{"compound": "Y2Zr3Si4", "space_group": "P41212", "method": "r2SCAN+rVV10", "total magnetic moment per atom [μ_B/atom]": 0.00}
{"compound": "tetragonal ThPt₂Zn₄", "space_group": "I4/mmm, tetragonal", "method": "r2SCAN meta-GGA", "total magnetic moment per atom [μ_B/atom]": 0.00}